{"compound": "unsupported 8-cation-layer (101) slab cleaved from ferroelectric o-ZrO2 (Pca21)", "system": "polar axis c, 1×2 cell, with 1 × (O²⁻ added on the positive face and O²⁻ taken off on the negative face) per 74 Å² cell", "method": "r2SCAN+rVV10", "remark": "not checked against measurements", "in-plane surface stress normal to the 5.06 Å lattice vector (positive = tensile) [N/m]": 4.69, "magnitude of the surface shear stress along the 5.06 Å cell edge [N/m]": 0.03}